Computed values

non-crystalline In-Zn oxide of metal composition In:Zn = 1:5, Zn atom (bonded to 5 O at 1.96 to 2.39 Å), pristine structure from quench run 2 | r²SCAN (remark: such values missed their lab check; a learned potential made the glass; the sign means little, as η is near 1) | ⁶⁷Zn NQCC (C_Q): -14.5 MHz | EFG tensor asymmetry: 0.90
wurtzite aluminium nitride in P6<sub>3</sub>mc, Ru in an interstitial position | DD-RSH-CAM (remark: a lower state may be missing; less sure for a partly filled d or f shell; this method missed its lab check) | E(+3/+2) - E<sub>VBM</sub>: 0.94 eV | E<sub>CBM</sub> - E(+3/+2): 5.46 eV | E(+2/+1) - E<sub>VBM</sub>: 3.89 eV | E<sub>CBM</sub> - E(+2/+1): 2.51 eV | E(+1/0) - E<sub>VBM</sub>: 4.32 eV | donor ionization energy (+1/0): 2.07 eV
Cu at the (20-21)[1-210] symmetric tilt grain boundary in hcp Ru, substituting on the most open Ru site, one solute atom per 0.72 nm² | r²SCAN (remark: this method missed its lab check) | E<sub>seg</sub> vs. substitutional solute in bulk Ru (E<sub>seg</sub> < 0: segregation favored): -0.58 eV
silicon (100) surface (2×1) whose dimers each carry one hydrogen atom and one OH group, with all the groups on the same side of the row, surface Si atom (bonded to 2 Si, and to N and F of the adsorbate; 2.9 Å below the adsorbate-free surface's top heavy atom) beside reacted NF3 (split into N (on Si) and 3 × F (on Si)), adsorbed at an areal density of 0.85/nm² | HSE06 ΔSCF on r2SCAN+rVV10 geometries (remark: other products may be lower) | Si 2p3/2 XPS peak position on a binding-energy scale zeroed at the adsorbate-free surface's vacuum level and calibrated with one measured line: 105.93 eV | Si 2p3/2 core-level shift with respect to the substrate line: 2.25 eV
unsupported 6-cation-layer ZrO<sub>2</sub> (-111) slab cleaved from the monoclinic P21/c phase, clean film with 2 La on the Zr sublattice and 1 O vacancy per cell (A = 44 Å²), La in the center layers | PBEsol on r2SCAN+rVV10 geometries (remark: not checked against measurements) | E<sub>sol</sub> (from h-La<sub>2</sub>O<sub>3</sub>, releasing m-ZrO<sub>2</sub>): 0.822 eV per La | magnitude of the dopant-induced change in the vacuum potential step across the slab: 0.31 eV
non-crystalline In-Ga oxide of metal composition In:Ga = 1:1, O atom (neighbours Ga at 1.89 Å (which has 5 O), In at 2.13 Å (5 O), In at 2.14 Å (6 O)), no defects, quench #4, broadening = 1 eV, energy calibrated to expt. ZnO peak | r2SCAN with half a core hole (remark: such values missed their lab check; a learned potential made the glass) | oxygen K-edge photoabsorption onset (defined by σ reaching 0.25 Mb): 531.31 eV | intensity-weighted mean energy of the O K-edge absorption (528–548 eV): 538.66 eV | O K-edge NEXAFS peak position (1st of 3): 533.4 eV | O K-edge absorption peak energy (2nd of 3 peaks): 535.6 eV | O K-edge XANES peak position (peak 3 of 3): 541.5 eV
the gas-phase dissociative electron attachment e⁻ + Hf(NMe2)(OH)3 → Hf(NMe2)(OH)2⁻ + OH | B2GP-PLYP-D3(BJ)//ωB97X-D3(BJ) (remark: not checked against measurements) | thermochemical onset at 0 K: 5.27 eV
HfZrO4 in Pc, Ge on Hf's site, polar orthorhombic phase, Hf and Zr in alternate (001) planes, charge -2, atom: O with 1 Ge at 1.96 Å, 1 Hf at 2.08 Å and 1 Zr at 2.11 Å, 2.0 Å from the defect | HSE06 ΔSCF on r2SCAN geometries (remark: such values missed their lab check) | ΔE<sub>B</sub>(O 1s) relative to the same site in the perfect lattice: -0.50 eV | ΔE<sub>B</sub>(O 1s) relative to the perfect-crystal O site average: -0.74 eV
a-Al<sub>2</sub>O<sub>3</sub> between two TiN(001) contacts (5.2 extra O/nm²), O atom (bonded to 3 Al at 1.89 to 2.05 Å and 1 Ti at 2.21 Å; 2.3 Å from the defect's centre; 2.1 Å into the amorphous Al2O3 from the electrode's outer plane) at an O vacancy (3.9 Å into the amorphous Al2O3 from the electrode's outer plane) in a stack | r2SCAN ΔSCF (remark: atoms' shifts narrowly missed their lab check; one small model of the interface; the stack has a lower, rebuilt form) | defect-induced shift in the O 1s binding energy of the same atom: 0.57 eV
diamond (carbon), Hg at a substitutional site, most stable configuration of each charge state | DD-r2SCAN | V<sub>rel</sub> (q = +1, E<sub>F</sub> = VBM): 16.4 Å³ | V<sub>rel</sub> (q = +1, E<sub>F</sub> = CBM): 17.3 Å³ | ∂E^f/∂ε<sub>biax</sub>, (001) plane, tensile ε > 0, q = +1, E<sub>F</sub> = VBM: -857 meV/% | dE_f/dε (uniaxial stress ∥ [110], tensile ε > 0, q = +1, E<sub>F</sub> = E<sub>VBM</sub>): -424 meV/%
gas-phase dissociative ionization e⁻ + MeSH → CH3 + SH⁺ + 2 e⁻, parent molecule: methanethiol | ωB97M-V//ωB97X-D3(BJ) (remark: not checked against measurements) | thermochemical onset at 0 K: 13.55 eV
gas-phase dissociative ionization e⁻ + HfCpBr3 → HfCpBr2⁺ + Br + 2 e⁻ | B2GP-PLYP-D3(BJ)//ωB97X-D3(BJ) (remark: not checked against measurements) | thermochemical onset at 0 K: 11.10 eV
free pair of neutral rubidium and tin atoms, lowest state found, impact parameter b = 0, vs. E<sub>cm</sub> | scalar-relativistic r2SCAN (remark: not checked against measurements) | distance of closest approach at 1000 eV: 0.687 angstrom | distance of closest approach at 3000 eV: 0.4824 angstrom
an adlayer of CO on Si-terminated C54-TiSi2(111), 1.36 nm² cell | rev-vdW-DF2 (remark: not checked against measurements; the surface itself rearranges) | average binding energy per adsorbate at 8.8 per nm², with negative meaning bound: -0.83 eV | average binding energy per adsorbate at 11.0 per nm², with negative meaning bound: -0.73 eV | average binding energy per adsorbate at 13.2 per nm², with negative meaning bound: -0.64 eV
CO adsorbed on fluorinated rutile SnO2(110), with 4.7 terminal F and 4.7 bridging F per nm², coverage 0.78 per nm², intact | r2SCAN+rVV10 | net Bader charge of the adsorbate: 0.03 e | change in vacuum level on adsorption: -0.10 eV
non-crystalline In-Zn oxide of metal composition In:Zn = 2:1, O atom (bonded to 3 In and 1 Zn; 2.85 Å from the defect) at an O vacancy holding one H (charge +1; as H on metal; the missing O was bonded to 3 In; nearest metals In at 1.8 Å, In at 2.1 Å, In at 3.5 Å, In at 3.6 Å and In at 3.6 Å) | r²SCAN (remark: not checked against measurements; a learned potential made the glass; includes a lasting rearrangement of the glass; without the cell's charged background, about 0.2 eV higher per unit of positive charge; with the core hole its sign may differ) | initial-state oxygen 1s core-electron binding energy minus its mean value in the film without defects: 0.43 eV | change in the atom's initial-state O 1s binding energy on introducing the defect: 0.01 eV
dehydrated a-SiO<sub>2</sub> (strained, exposed Si sites, 1.4 free OH nm⁻²), O atom (bonded to C and Si) of intact adsorbed Si(nPr)(OMe)3, adsorbed at an areal density of 0.69/nm² | r2SCAN ΔSCF on r2SCAN+rVV10 geometries (remark: not checked against measurements; one small patch, and a learned potential made the glass; the surface is metastable, as it has a lower form) | core-level O 1s binding-energy shift (relative to O bonded to C and Si in gaseous Si(nPr)(OMe)3): 0.70 eV | initial-state part of the O 1s shift (relative to O bonded to C and Si in gaseous Si(nPr)(OMe)3): 1.44 eV | final-state (screening) part of the O 1s shift (relative to O bonded to C and Si in gaseous Si(nPr)(OMe)3): -0.74 eV
SiBr<sub>2</sub>Cl<sub>2</sub>(a) → SiBrCl<sub>2</sub>(a) + Br(a) on the Si-terminated (112) face of the tetragonal polymorph of WSi<sub>2</sub> | rev-vdW-DF2 (remark: not checked against measurements) | reaction energy with each species adsorbed separately: -1.62 eV
reaction RhCp(CO)* → Rh(CO)* + (Cp)* on Rh(211) | rev-vdW-DF2 (remark: this method missed its lab check; the saddle has no imaginary mode on a rigid slab) | activation barrier relative to the adsorbed reactant: 0.36 eV
a CuInP2S6-type monolayer of CuInP2S6, at +2% biaxial strain, in a form with the mobile ion in the middle plane, moved towards the other metal, on the polar form's lattice | r2SCAN+rVV10 (remark: not checked against measurements) | energy difference from the polar phase: 247.91 meV per 10-atom cell
monoclinic (P21/c) ZrO2 with Al on 6.25% of the cation sites and compensating vacancies on 1.56% of the O sites, stress-free, one quasi-random Zr30Al2O63 cell | HSE (remark: not checked against measurements) | theoretical energy band gap (counting any defect levels): 5.3 eV
zirconium oxide in P4<sub>2</sub>/nmc, W in an interstitial position, dopant-favourable growth limit, μ_W − μ_W(elemental) = 0 eV | r2SCAN with HSE06 band edges (remark: a lower state may be missing; not checked against measurements) | charge-state +3 formation energy (E<sub>F</sub> at the VB maximum): -5.65 eV | charge-state +2 formation energy (E<sub>F</sub> at the VB maximum): -2.80 eV
gaseous Co(OH)2⁺, quintet, cation of: dihydroxocobalt | ωB97X-D3(BJ) | ZPE: 0.659 eV | lowest vibrational frequency in the harmonic approximation: 102 1/cm | harmonic wavenumber of the highest-frequency mode: 3862 1/cm
m-phase HfO<sub>2</sub>(010) film between TiN(001) contacts with 3.7 added oxygen atoms per square nanometer, Ti atom (bonded to 5 N at 2.00 to 2.12 Å and 1 O at 2.18 Å; bonded to the added O; 2.1 Å into the electrode from the electrode's outer plane) at O on N's site (4.2 Å into the electrode from the electrode's outer plane) in a stack | PBEsol ΔSCF on r2SCAN geometries (remark: atoms' shifts narrowly missed their lab check; one small model of the interface) | defect-induced shift in the Ti 2p binding energy of the same atom: -0.02 eV | initial-state component of the Ti 2p CLS vs. the same atom in the defect-free cell: 0.07 eV | final-state component of the Ti 2p CLS vs. the same atom in the defect-free cell: -0.09 eV
MnP-type nickel monosilicide in Pnma, Si-vacancy-assisted migration of Si-site B, path: the lowest for long-range travel along one line | r²SCAN (remark: a rival form or path lies close; not checked against measurements) | minimum eigenvalue of ΔP<sub>ij</sub> = P<sub>ij</sub>(saddle) − ⟨P<sub>ij</sub>(ground state)⟩, averaged over orientations, P being the elastic dipole tensor (positive for expansion): -0.4 eV | ΔP<sub>2</sub> (ΔP<sub>1</sub> ≤ ΔP<sub>2</sub> ≤ ΔP<sub>3</sub>), principal values of the saddle-point elastic dipole minus the orientation-averaged ground-state dipole, positive = expansive: 4.0 eV | highest principal value of the activation elastic dipole tensor (saddle point minus orientation-averaged ground state, positive for expansion): 5.6 eV
(11-20) twin grain boundary in WC-structured WC | RPBE (remark: not checked against measurements) | interfacial energy of the grain boundary: 2.536 J/m^2
MoO<sub>2</sub>Br<sub>2</sub>* + BH<sub>2</sub>* → MoO<sub>2</sub>Br* + BH<sub>2</sub>Br* on Mo(110) | RPBE//rev-vdW-DF2 | reaction barrier referenced to the separately adsorbed reactants: 1.03 eV
aqueous cleavage of the In-O bond of In(OH)2(H2O)-OGa(OH)2(H2O) (a cluster model of an oxide of In, Ga, Zn or Sn, such as IGZO or ITO) by oxalic acid, extra explicit waters: 3, etchant: 1 M, path: new group binds to the metal first | PBE0-D3(BJ)/SMD//B3LYP-D4 (remark: this method missed its lab check; the metal has fewer neighbors than in many solids, so may react far more easily than its film; the metal may hold too few waters; ωB97M-V's barriers on metals are below measured ones; forms with a further bridge, which can be much lower, were left out) | overall free-energy barrier ΔG‡ (25 °C, largest climb from the reactants or any earlier minimum): 63.5 kJ/mol | log10 of the per-bond transition state theory rate in s⁻¹ at 25 °C in 1 M etchant: 1.7
short-circuited IrAl(110)/ZrO<sub>2</sub>(001)/IrAl(110) capacitor with a ferroelectric Pca2_1 film, thickness 8 cation planes, CsCl-structured IrAl strained in plane to the ferroelectric, atomically sharp interfaces, monodomain, polarization with respect to the cubic fluorite phase | TASK on r2SCAN+rVV10 geometries (remark: not checked against measurements; sensitive to the k-mesh) | E<sub>⊥</sub> in the film (normal to the film plane, negative if opposing P): 0.8 MV/cm
AlHMe2 adsorbed on bare Cu(111), coverage 1.14 per nm², intact | r2SCAN+rVV10 | shortest Al(adsorbate)-Cu(surface) bond length: 2.49 angstrom | shortest H(adsorbate)-Cu(surface) bond length: 1.59 angstrom | largest Δr(Al–H) upon adsorption: 0.250 angstrom | largest Δr(Al–C) upon adsorption: 0.022 angstrom
zinc blende Si<sub>0.5</sub>Ge<sub>0.5</sub>, Si-site Se, ordered alloy phase, net charge 0 | r²SCAN (remark: such values missed their lab check; one k-point can split like atoms by about 0.3 eV; the frozen core may make Si's shifts 10 to 20% too large) | initial-state Si 2p core-level binding-energy shift relative to the perfect crystal, averaged over 6 atoms 3.9 Å from the defect center: 0.07 eV | initial-state Si 2p core-level binding-energy shift relative to the perfect crystal, averaged over 5 atoms 4.0 Å from the defect center: 0.04 eV
HfO2 in Pca21, interstitial O, charge +1, spin 1/2, about C1 symmetry, nucleus: O with 3 Hf at 2.04 to 2.17 Å, 2.43 Å from the atom with the most spin | HSE (remark: this charge is never the stable one; the electron may be partly the host's own) | a<sub>iso</sub>(¹⁷O): -5.59 MHz | b(¹⁷O) in A∥ = a + 2b: -8.14 MHz | C<sub>Q</sub>(¹⁷O): 1.44 MHz | asymmetry parameter of the electric-field-gradient (EFG) tensor: 0.76 | spin-up minus spin-down electron count in the atom's Voronoi cell: 0.045 electrons | l = 0 projected spin population in the atom's PAW sphere: 0.001 electrons